First-principles data

DD-r2SCAN predicts that an Au dopant on a Si site (Au_Si) in alpha-quartz silica (P3_221, no. 154) (net magnetization 1 μB (q = 0), 0 μB (q = -1)) (remark: from an extrapolated curve; such barriers missed their lab check, and real ones can be far lower) has a classical capture barrier from the configuration-coordinate curves (hole capture at charge -1) of 1.93 eV. HISS predicts that an O dopant on a C site (O_C) in 4H-silicon carbide (quasi-cubic (k) C site, total magnetic moment 1 μB for q = +1 and 0 μB for q = 0, metastable configuration for q = +1) (remark: such barriers missed their lab check, and real ones can be far lower) has a classical capture barrier from the configuration-coordinate curves (hole capture at charge 0) of 0.26 eV. DD-r2SCAN predicts that a missing N atom neighboring a Ge dopant on a Si site (V_N–Ge_Si) in beta-silicon nitride (N site in a shell of 3 Si, mean radius 1.74 Å, charge states -2 and -3 with net moments of 1 μB and 0 μB respectively, the -3 state being metastable) (remark: such barriers missed their lab check, and real ones can be far lower) has a classical capture barrier from the configuration-coordinate curves (electron capture at charge -2) of 0.05 eV and a Marcus capture barrier (electron capture at charge -2) of 0.03 eV. DD-r2SCAN gives H in an interstitial position neighboring a C dopant on an O site (H_i–C_O) in monoclinic hafnium oxide (O site in a shell of 3 Hf, mean radius 2.08 Å, charge states +3 and +2 with net moments of 0 μB and 1 μB respectively, the +3 state being metastable) (remark: it has rearranged away from the named sites; one charge is never the lowest (negative U); the carrier changes its orbital on the way; one vibration describes it poorly; from an extrapolated curve; such barriers missed their lab check, and real ones can be far lower) a classical capture barrier from the configuration-coordinate curves (electron capture at charge +3) of 0.01 eV and a Marcus capture barrier (electron capture at charge +3) of 0.04 eV. HISS predicts that a Rh dopant on a Zr site (Rh_Zr) in monoclinic zirconia (P2_1/c, no. 14) (net magnetization 1 μB (q = 0), 0 μB (q = -1)) (remark: the host also self-traps holes; from an extrapolated curve; such barriers missed their lab check, and real ones can be far lower) has a classical capture barrier from the configuration-coordinate curves (hole capture at charge -1) of 0.57 eV. HISS predicts that Ag in an interstitial position (Ag_i) in gallium nitride (GaN) (net magnetization 1 μB (q = +2), 0 μB (q = +1)) (remark: such barriers missed their lab check, and real ones can be far lower) has a classical capture barrier from the configuration-coordinate curves (hole capture at charge +1) of 0.00 eV and a Marcus capture barrier (hole capture at charge +1) of 0.00 eV. HISS predicts that a vacancy of In next to a vacancy of O in InGaZnO4 (P2/m) (with its cations ordered, on the In site with 6 O neighbours at a mean 2.19 Å and the O site with 3 In + 1 Zn neighbours at a mean 2.12 Å, net spin 1 μB at charge +2 and 2 μB at charge +1, in a metastable form at charge +1) (remark: one charge is never the lowest (negative U); from an extrapolated curve; such barriers missed their lab check, and real ones can be far lower) has a classical capture barrier from the configuration-coordinate curves (electron capture at charge +2) of 0.11 eV, a Marcus capture barrier (electron capture at charge +2) of 0.13 eV and a Marcus capture barrier (hole capture at charge +1) of 1.66 eV. r²SCAN predicts that an Ir dopant on an Al site (Ir_Al) in sapphire (alumina) (net magnetization 3 μB (q = +3), 2 μB (q = +2)) (remark: one charge would lose its carrier to a band; such barriers missed their lab check, and real ones can be far lower) has a classical capture barrier from the configuration-coordinate curves (hole capture at charge +2) of 0.30 eV.